compound & case & method & remark & IP [eV] \\
\hline
HfTiS6 & isolated sheet & DFT-LDA & doubtful & 5.8 \\
HfPtS4 & isolated sheet, strained +1.5% along both in-plane axes & rSCAN & - & 6.6 \\
CrFeBr6 & isolated sheet, strained +1.6% along both in-plane axes & rSCAN & not the ground state & 7.1 \\
cadmium(II) iodide (CdI2) & isolated sheet, strained +4% along both in-plane axes & GGA-PBEsol & - & 6.5 \\
BiSbSeTe2 & isolated sheet, uniaxially strained by -3% along a shortest lattice vector & GGA-PBE & - & 4.9 \\
GeSSe & isolated sheet, using the SnSSe cell parameters & GGA-PBE & doubtful & 6.7 \\
Bi2SeTe2 & isolated sheet, uniaxial strain of -2% in the sheet plane, transverse to the shortest primitive vector & r²SCAN & doubtful & 6.1 \\
GeBiSbSe4 & isolated sheet & HSE06@PBE & doubtful & 5.9 \\
GeSnS2Se2 & isolated sheet, uniaxially strained by -2.4% along a shortest lattice vector & GGA-PBEsol & - & 5.6 \\
HfTiS2Se2 & isolated sheet & GGA-PBE & doubtful & 5.7 \\
ZrSn3S8 & isolated sheet, uniaxial strain of +0.75% in the sheet plane, transverse to the shortest primitive vector & PBE0@PBE & - & 7.6 \\
platinum(IV) sulfide (PtS2) & isolated sheet & optB88-vdW & - & 6.5 \\
BiIn2SbTe6 & isolated sheet & HSEsol & doubtful & 5.6 \\
Bi4Se3Te3 & sheet & HSE & - & 6.1 \\
Sc2Se2Te & sheet, +2.4% biaxial strain in its plane & PBE+SOC & - & 5.6 \\
SnO & sheet, +4.8% uniaxial strain along a shortest lattice vector & GGA-PBE & - & 5.3 \\